Computed values

EuFe2P2 (I4/mmm) was studied in r2SCAN, where its volume equals 17 Å³/atom.

Within r2SCAN, ZrNi₄Al₈ (I4/mmm, tetragonal) is found to have a volume of 14 Å³/atom.